Simulation summary

Compound, Space group, Case, Functional, Volume [Å3/atom]
In3Al2P3As2, #160, at 6 GPa, r2SCAN meta-GGA, 22.9